Calculations on an O atom (bonded to 1 In, 1 Ga and 1 Zn; 3.60 Å from the defect) at an O vacancy holding one H (charge +1; as H on metal; the missing O was bonded to 2 In and 1 Zn; nearest metals In at 2.1 Å, Zn at 2.5 Å, In at 2.6 Å, Zn at 2.9 Å and Zn at 3.7 Å) in amorphous InGaZnO4 of low density (4.75 g/cm³) with LAK on r²SCAN geometries (remark: such values missed their lab check; a learned potential made the glass) yield a nuclear quadrupole coupling constant C_Q of ¹⁷O of 5.36 MHz.